Calculated properties

Calculations on BaLaFeTaO6 (Cm) with SevenNet-0 (machine-learned potential) (remark: without LO-TO splitting) yield a maximum zone-center phonon frequency (no LO-TO splitting) of 738 1/cm.
With HSE06, we obtain for InBi2S4 (indium bismuth sulfide) (Pbam) a calculated bandgap of 0.00 eV.
Calculations on Ba2SnTiO6 (barium tin titanium oxide) (P4/mmm) (initial symmetry Pmm2) with PBEsol yield an energy difference ΔE with respect to the P4/mmm phase of 0.00 meV per atom.
Calculations on Sr2OPo (P4/nmm) with PBEsol yield a bulk modulus B of 44 GPa.
With PBEsol, we obtain for Na2BeGeSb2 (P3m1) a bulk modulus B of 33 GPa.
Calculations on TaMoRuCo4Rh (Amm2) (+3% [100] uniaxial strain) with HISS yield an electronic DOS in a window of about ±0.2 eV centered on the Fermi energy of 0.367 states/eV per atom.
With r2SCAN, we obtain for intermetallic Ca2Ir2Al (Immm) (+1.5% [001] uniaxial strain) an atomic volume of 20.7 Å³ per atom.
Calculations on intermetallic RhNiCu3Al5 (P4mm) (biaxially strained by -2% in the (100) plane) with HSE06 yield a calculated bandgap of 0.00 eV.
Calculations on intermetallic Ti6W5Al (Immm) (+1.5% [100] uniaxial strain) with TM yield an electronic DOS in a window of about ±0.4 eV centered on the Fermi energy of 1.123 states/eV per atom.
Calculations on Ca6Cr2O (calcium chromium oxide) (Fm-3m) with PET-OMat-S (machine-learned potential) (remark: not the ground state) yield an atomic volume of 28.9 Å³ per atom.
Calculations on Cs4NiPtSe4 (Cm) with GW (G₀W₀@r2SCAN) yield a calculated bandgap of 1.73 eV.
With PBEsol, we obtain for Ca2MnSbO6 (C2/m) (remark: not the ground state) a Debye temperature from elastic constants of 529.0 K.
With rev-vdW-DF2, we obtain for GaB2N2Sb (Fmm2) (remark: doubtful: it relaxed to a cell whose proportions differ from the given one's by over 8%) an electronic DOS in a window of about ±0.2 eV centered on the Fermi energy of 0.257 states/eV per atom.
With HSE12s, we obtain for intermetallic TiV2W (Immm) (biaxially strained by -3% in the (100) plane) an atomic volume of 14.4 Å³ per atom.
With r2SCAN+SOC, we obtain for Ti3SbO2 (P-3m1) (at 12 GPa) an electronic DOS in a window of about ±0.2 eV centered on the Fermi energy of 0.741 states/eV per atom.
Calculations on CsOsF6 (caesium hexafluoroosmate(V)) (R-3m) (+0.5% [1-100] uniaxial strain) with HSE06 yield an a of 8.149 angstrom, a unit-cell edge length c of 8.213 angstrom, a mass density of 4.626 g/cc, an average nearest-neighbour interatomic distance of 2.052 angstrom, a shortest center-to-vertex distance in the Os coordination polyhedron of 1.892 angstrom and a maximum distance from Os to its first-shell neighbors of 1.893 angstrom.
With HSE06, we obtain for Pb4MnSe4Te (I-4) a calculated bandgap of 1.04 eV.
Calculations on Mo2In2C (molybdenum indium carbide) (P63/mmc) with r2SCAN yield an electronic DOS in a window of about ±0.2 eV centered on the Fermi energy of 0.432 states/eV per atom.
Calculations on Zr2Pt2Se7Te (P3m1) with r2SCAN+rVV10 yield an electronic DOS in a window of about ±0.4 eV centered on the Fermi energy of 0.234 states/eV per atom.
With WC, we obtain for intermetallic Pd4Mg3Al (P4/mmm) (P4/mmm ordering, 50% unlike pairs) an electronic DOS in a window of about ±0.4 eV centered on the Fermi energy of 0.369 states/eV per atom.
Calculations on Si5C2Sn3 (Cm) (+1% [010] uniaxial strain) with SevenNet-0 (machine-learned potential) yield an atomic volume of 20.3 Å³ per atom.
With PBEsol, we obtain for Al8As7Sb (R3) an atomic volume of 21.6 Å³ per atom.
With PBEsol, we obtain for LiAgCrO4 (I-4) an atomic volume of 14.3 Å³ per atom.
With r2SCAN+rVV10, we obtain for PtPdSi4 (platinum palladium silicide) (R-3m) an electronic DOS in a window of about ±0.2 eV centered on the Fermi energy of 0.297 states/eV per atom.
Calculations on Li2MoS4 (lithium molybdenum sulfide) (Fd-3m) with PBEsol (remark: doubtful) yield a static dielectric constant κ of 18.5.
With PBEsol, we obtain for InAl7As7Sb (Cm) a formation energy from the elements of -0.36 eV atom⁻¹.
With HSE06, we obtain for NaBa2Sr2B3N6 (Fmmm) an electron band mass of 0.39 m_e.
With r2SCAN+rVV10, we obtain for VPtS3Se (Pm) (remark: doubtful: the cells may differ in a second way, such as a distortion that only some of them made, so their differences needn't come from the stated change) a spectral reflectance at 589 nm of 41.64 %, a RI at 589 nm of 3.891 and an absorption index k at 589 nm of 1.658.
Calculations on Si7C (Pm) (biaxially strained by +2% in the (100) plane) with MACE-MPA-0 (machine-learned potential) yield a strain-induced change in total energy of 6.992 meV per atom and an average in-plane stress (tensile positive) of 3.104 GPa.
With HSE06, we obtain for Sn2MnSe3S3 (Cm) (biaxially strained by +1% in the (001) plane) a calculated bandgap of 0.29 eV.
Calculations on Nb3WAl2B2 (niobium tungsten aluminum boride) (P3m1) with MS-B86bl yield a formation energy from the elements of -0.38 eV atom⁻¹.
With HSEsol, we obtain for CSe2 (carbon diselenide) (Cmce) (at 1 GPa) a calculated bandgap of 2.64 eV.